Formula & Space group & Functional & Result \\
\hline
LiBa2OsN4 & P21/m & r²SCAN & sizes of spin moments (with spin-orbit coupling, Os) 0.16 μB \\
WCoIr2 & Cmcm & r²SCAN & sizes of spin moments (with spin-orbit coupling, Co) 1.55 μB \\